Calculated properties

transition-state theory on HSE06-D3(BJ)//r2SCAN+rVV10 predicts that the reaction MoO2Cl2 → MoO2Cl* + Cl* at a full inhibitor layer of bis(dimethylamino)dimethylsilane (bound by SiMe2(NMe2)2 + H* → SiC4H12N* + C2H7N; 1.7 per nm²) on amorphous HfO2 surface with an OH density of 6.7 nm⁻² (10 Pa gas pressure, 1.19 nm² cell) (remark: not checked against measurements; from a constrained structure, not a true saddle; in the adsorbed product the ligand only bridges to the surface; no saddle was found; one patch of a glass that a learned potential made; the product can fall back, so it assumes a further step that takes 1 s; with estimated vibrations) has a log10 of the site-normalized net reaction rate in s⁻¹ at 250 °C, with competing channels neglected of -0.7, a log10 of the site-normalized net reaction rate in s⁻¹ at 400 °C, with competing channels neglected of -1.8 and a log10 of the site-normalized net reaction rate in s⁻¹ at 550 °C, with competing channels neglected of -3.9. transition-state theory on ωB97M-V//r2SCAN+rVV10 gives the reaction MoO2(acac)* + H2 → MoHO2* + Hacac on hydroxylated monoclinic ZrO2(-111), with 4.5 bridging OH per nm², carrying the product of O-H* + MoO2(acac)2 → O-MoO2(acac)* + Hacac (10 Pa gas pressure, 1.33 nm² cell) (remark: not checked against measurements) a log10 of the site-normalized net reaction rate in s⁻¹ at 150 °C, with competing channels neglected of -15.7, a log10 of the site-normalized net reaction rate in s⁻¹ at 250 °C, with competing channels neglected of -12.2, a log10 of the site-normalized net reaction rate in s⁻¹ at 350 °C, with competing channels neglected of -9.8 and a log10 of the site-normalized net reaction rate in s⁻¹ at 450 °C, with competing channels neglected of -8.0. transition-state theory on r2SCAN+rVV10 predicts that the reaction [C4H9S]* + SiH2(NEt2)2 → NEt2* + [C4H9S]SiH2(NEt2) (SiH2(NEt2)2 = bis(diethylamino)silane) at a full inhibitor layer of butanethiol (bound by BuSH → C4H9S* + ½ H2; 5.7 per nm²) on bare Ru(0001) (1.57 nm² cell, gas at 10 Pa) (remark: not checked against measurements; from a constrained structure, not a true saddle; the final products' energy is unknown; with estimated vibrations) has a log10 of the site-normalized net reaction rate in s⁻¹ at 150 °C, with competing channels neglected of -82.0, a log10 of the site-normalized net reaction rate in s⁻¹ at 250 °C, with competing channels neglected of -67.0 and a log10 of the site-normalized net reaction rate in s⁻¹ at 350 °C, with competing channels neglected of -56.8. transition-state theory on r2SCAN+rVV10 predicts that the reaction [C5H7N2]* + Ru(tmm)(CO)3 → [C5H7N2]Ru(tmm)(CO)2* + CO (Ru(tmm)(CO)3 = tricarbonyl(trimethylenemethane)ruthenium) at a full inhibitor layer of 1,3-dimethylimidazol-2-ylidene (bound by IMe → C5H7N2* + ½ H2; 3.4 per nm²) on pristine (100) surface of TiN (10 Pa gas pressure, 1.78 nm² cell) (remark: not checked against measurements; from a constrained structure, not a true saddle; its electronic state is in doubt; the final products' energy is unknown; with estimated vibrations) has a log10 of the site-normalized net reaction rate in s⁻¹ at 150 °C, with competing channels neglected of -42.3, a log10 of the site-normalized net reaction rate in s⁻¹ at 250 °C, with competing channels neglected of -34.6 and a log10 of the site-normalized net reaction rate in s⁻¹ at 350 °C, with competing channels neglected of -29.4. transition-state theory on rev-vdW-DF2//r2SCAN+rVV10 predicts that the reaction Ge-H* + Ru(tmm)(CO)3 → Ge-Ru(CO)3(tmm·H)* (Ru(tmm)(CO)3 = tricarbonyl(trimethylenemethane)ruthenium) at a full inhibitor layer of (dimethylamino)trimethylsilane (bound by SiMe3(NMe2) + H* → SiC3H9* + C2H7N; 3.3 per nm²) on Si0.5Ge0.5(100), with OH on each dimer's Si and H on its Ge, on alternate sides of the row (1.22 nm² cell, gas at 10 Pa) (remark: not checked against measurements; a structure isn't fully relaxed; from a constrained structure, not a true saddle; one random arrangement of the alloy; the final products' energy is unknown; with estimated vibrations) has a log10 of the site-normalized net reaction rate in s⁻¹ at 150 °C, with competing channels neglected of -52.9, a log10 of the site-normalized net reaction rate in s⁻¹ at 250 °C, with competing channels neglected of -42.9 and a log10 of the site-normalized net reaction rate in s⁻¹ at 350 °C, with competing channels neglected of -36.2. transition-state theory on HSE06-D3(BJ)//r2SCAN+rVV10 predicts that the reaction MoOCl4 → MoOCl4(Cl)* (in which the surface's Si-Cl bond parts, with what it took from the surface in brackets) on α-cristobalite SiO2(101) at a coverage of 4.9 Cl nm⁻² (10 Pa gas pressure, 1.63 nm² cell) (remark: r2SCAN+rVV10 missed its lab check on sticking probabilities; the product can fall back, so it assumes a further step that takes 1 s) has a log10 of the site-normalized net reaction rate in s⁻¹ at 150 °C, with competing channels neglected of -13.6, a log10 of the site-normalized net reaction rate in s⁻¹ at 250 °C, with competing channels neglected of -13.5, a log10 of the site-normalized net reaction rate in s⁻¹ at 350 °C, with competing channels neglected of -13.5 and a log10 of the site-normalized net reaction rate in s⁻¹ at 450 °C, with competing channels neglected of -13.5. transition-state theory on HSE06-D3(BJ)//r2SCAN+rVV10 gives the reaction Ru(tmm)(CO)3 → Ru(tmm)(CO)2* + CO (Ru(tmm)(CO)3 = tricarbonyl(trimethylenemethane)ruthenium) on β-Si3N4(0001) with 6.0 Si-H and 6.0 NH per nm² (1.50 nm² cell, gas at 10 Pa) (remark: r2SCAN+rVV10 missed its lab check on sticking probabilities; from a constrained structure, not a true saddle; with estimated vibrations) a log10 of the site-normalized net reaction rate in s⁻¹ at 150 °C, with competing channels neglected of -12.9, a log10 of the site-normalized net reaction rate in s⁻¹ at 250 °C, with competing channels neglected of -10.8, a log10 of the site-normalized net reaction rate in s⁻¹ at 350 °C, with competing channels neglected of -9.3 and a log10 of the site-normalized net reaction rate in s⁻¹ at 450 °C, with competing channels neglected of -8.2. transition-state theory on HSE06-D3(BJ)//r2SCAN+rVV10 gives the reaction Mo(CO)5* + H2 → Mo(CO)5(H2) (which leaves the surface) on wurtzite CoO(0001) with 5.7 bridging OH per nm² (a model of cobalt's native oxide), carrying the product of Mo(CO)6 → Mo(CO)5* + CO (1.40 nm² cell, gas at 10 Pa) (remark: not checked against measurements) a log10 of the site-normalized net reaction rate in s⁻¹ at 150 °C, with competing channels neglected of -5.3, a log10 of the site-normalized net reaction rate in s⁻¹ at 250 °C, with competing channels neglected of -3.7, a log10 of the site-normalized net reaction rate in s⁻¹ at 350 °C, with competing channels neglected of -2.5 and a log10 of the site-normalized net reaction rate in s⁻¹ at 450 °C, with competing channels neglected of -1.7. transition-state theory on optB88-vdW//r2SCAN+rVV10 predicts that the reaction C8H18O3P* → C8H17* + HO3P* at a full inhibitor layer of octylphosphonic acid (bound by OctPO3H2 → PC8H18O3* + ½ H2; 5.4 per nm²) on pristine Cu(111) (in-plane cell area 1.48 nm²) (remark: r2SCAN+rVV10 missed its lab check on layers' densities and losses; a higher saddle may lie on the way; a surface atom is also pulled from its site; an unconfirmed saddle; faster ways of decomposing weren't searched; other bonds change too; the product can fall back, so it assumes a further step that takes 1 s; the products may lie far above their lowest places; with estimated vibrations) has a log10 of the site-normalized net reaction rate in s⁻¹ at 150 °C, with competing channels neglected of -27.4, a log10 of the site-normalized net reaction rate in s⁻¹ at 250 °C, with competing channels neglected of -22.2, a log10 of the site-normalized net reaction rate in s⁻¹ at 350 °C, with competing channels neglected of -18.7 and a log10 of the site-normalized net reaction rate in s⁻¹ at 450 °C, with competing channels neglected of -16.1. transition-state theory on r2SCAN+rVV10 gives the reaction Ru(EtCp)2 → C14H17Ru* + H* (by C-H scission; Ru(EtCp)2 = bis(ethylcyclopentadienyl)ruthenium) at a full inhibitor layer of aniline (bound by aniline → C6H6N* + ½ H2; 4.3 per nm²) on pristine (110) surface of NiAl (10 Pa gas pressure, 0.92 nm² cell) (remark: not checked against measurements; from a constrained structure, not a true saddle; the final products' energy is unknown; with estimated vibrations) a log10 of the site-normalized net reaction rate in s⁻¹ at 150 °C, with competing channels neglected of -37.1, a log10 of the site-normalized net reaction rate in s⁻¹ at 250 °C, with competing channels neglected of -30.1 and a log10 of the site-normalized net reaction rate in s⁻¹ at 350 °C, with competing channels neglected of -25.3. transition-state theory on optB88-vdW//r2SCAN+rVV10 predicts that the reaction Mo(PhEt)2 → Mo(PhEt)* + PhEt (Mo(PhEt)2 = bis(ethylbenzene)molybdenum) on amorphous Si2N2O (1.7 NH2/nm², 3.4 OH/nm², 3.4 NH/nm²) (10 Pa gas pressure, 1.18 nm² cell) (remark: r2SCAN+rVV10 missed its lab check on sticking probabilities; a lower path may exist; a spin crossing wasn't calculated; a structure isn't fully relaxed; crowded by its periodic images; its edge-sharing tetrahedra may be unusually reactive; its electronic state is in doubt; one patch of a glass that a learned potential made; the adsorbed product is no minimum; the products lie above the transition state; the saddle may be that of another motion; the slab has a lower form; with estimated vibrations) has a log10 of the site-normalized net reaction rate in s⁻¹ at 150 °C, with competing channels neglected of -22.3, a log10 of the site-normalized net reaction rate in s⁻¹ at 250 °C, with competing channels neglected of -18.4, a log10 of the site-normalized net reaction rate in s⁻¹ at 350 °C, with competing channels neglected of -15.8 and a log10 of the site-normalized net reaction rate in s⁻¹ at 450 °C, with competing channels neglected of -13.8. transition-state theory on optB88-vdW//r2SCAN+rVV10 gives the reaction MoCl5 → MoCl4* + Cl* at a full inhibitor layer of (dimethylamino)trimethylsilane (bound by SiMe3(NMe2) + H* → SiC3H9* + C2H7N; 2.7 per nm²) on a-MoO3 surface (4.1 OH nm⁻²) representing the native oxide of molybdenum (10 Pa gas pressure, 1.46 nm² cell) (remark: not checked against measurements; a product has no bond to the surface, and might desorb; an electron may have moved between the precursor and the surface; from a constrained structure, not a true saddle; its electronic state is in doubt; may be too low, as electrons probably enter the slab's coarsely sampled conduction band; one patch of a glass that a learned potential made; the product can fall back, so it assumes a further step that takes 1 s; with estimated vibrations) a log10 of the site-normalized net reaction rate in s⁻¹ at 250 °C, with competing channels neglected of -4.8, a log10 of the site-normalized net reaction rate in s⁻¹ at 400 °C, with competing channels neglected of -6.7 and a log10 of the site-normalized net reaction rate in s⁻¹ at 550 °C, with competing channels neglected of -7.9. transition-state theory on rev-vdW-DF2//r2SCAN+rVV10 gives the reaction Mo(CO)6 → Mo(CO)6* (between the inhibitors) at a full inhibitor layer of (dimethylamino)dimethyl(octyl)silane (bound by SiMe2(nOct)(NMe2) → SiC11H26N* + CH3*; 1.3 per nm²) on pristine W(110) (10 Pa gas pressure, 1.48 nm² cell) (remark: not checked against measurements; from a constrained structure, not a true saddle; the inhibitors move aside, over an unknown barrier; the top may be a constrained point on the way into the layer; with estimated vibrations) a log10 of the site-normalized net reaction rate in s⁻¹ at 150 °C, with competing channels neglected of -3.0, a log10 of the site-normalized net reaction rate in s⁻¹ at 250 °C, with competing channels neglected of -2.5 and a log10 of the site-normalized net reaction rate in s⁻¹ at 350 °C, with competing channels neglected of -2.2. transition-state theory on r2SCAN+rVV10 gives the reaction Hf(MeCp)2Me2 → Hf(MeCp)Me2* + MeCp* (Hf(MeCp)2Me2 = dimethylbis(methylcyclopentadienyl)hafnium) on pristine Co(0001) (10 Pa gas pressure, 1.47 nm² cell) (remark: this method missed its lab check on sticking probabilities; crowded by its periodic images; from a constrained structure, not a true saddle; with estimated vibrations) a log10 of the site-normalized net reaction rate in s⁻¹ at 150 °C, with competing channels neglected of -1.4, a log10 of the site-normalized net reaction rate in s⁻¹ at 250 °C, with competing channels neglected of 0.7, a log10 of the site-normalized net reaction rate in s⁻¹ at 350 °C, with competing channels neglected of 0.3 and a log10 of the site-normalized net reaction rate in s⁻¹ at 450 °C, with competing channels neglected of -0.1. transition-state theory on r2SCAN+rVV10 gives the reaction Ru(tmm)(CO)3 → RuC7H6O3* (in which the surface's O-H bond parts; Ru(tmm)(CO)3 = tricarbonyl(trimethylenemethane)ruthenium) at a full inhibitor layer of aniline (bound by aniline + OH* → C6H6N* + H2O; 3.3 per nm²), less one molecule per cell, on OH-terminated hexagonal La2O3(0001) at a coverage of 10.0 OH nm⁻² (10 Pa gas pressure, 1.20 nm² cell) (remark: not checked against measurements; other bonds change too; the product can fall back, so it assumes a further step that takes 1 s; the slab has a lower form; the surface has many forms, and lower ones may exist; with estimated vibrations) a log10 of the site-normalized net reaction rate in s⁻¹ at 150 °C, with competing channels neglected of -7.6, a log10 of the site-normalized net reaction rate in s⁻¹ at 250 °C, with competing channels neglected of -9.1 and a log10 of the site-normalized net reaction rate in s⁻¹ at 350 °C, with competing channels neglected of -10.0. transition-state theory on optB88-vdW//r2SCAN+rVV10 predicts that the reaction [C6H5N]H* + InCp → [C6H5N]In* + CpH (InCp = (cyclopentadienyl)indium) at a full inhibitor layer of aniline (bound by aniline + OH* → C6H6N* + H2O; 4.5 per nm²) on amorphous Al2O3 surface with an OH density of 7.2 nm⁻² (10 Pa gas pressure, 1.11 nm² cell) (remark: not checked against measurements; from a constrained structure, not a true saddle; one patch of a glass that a learned potential made; the final products' energy is unknown; the slab has a lower form; with estimated vibrations) has a log10 of the site-normalized net reaction rate in s⁻¹ at 150 °C, with competing channels neglected of -40.2, a log10 of the site-normalized net reaction rate in s⁻¹ at 250 °C, with competing channels neglected of -32.5 and a log10 of the site-normalized net reaction rate in s⁻¹ at 350 °C, with competing channels neglected of -27.2.